near-interfacial C DB (three back bonds to Si) with added S in a stack of SiO₂ on {0001}-oriented 4H-SiC, 1.0 Å into the 4H-SiC from its (0001̄) carbon-face interface with SiO₂ (interface 2) by r2SCAN meta-GGA (remark: one site in one model; a lower structure may be missing; the same calculation in HSE06 missed its lab check) → ε(+1/0) − E_VBM, 4H-SiC 0.27 eV, ε(0/-1) − E_VBM, 4H-SiC 1.24 eV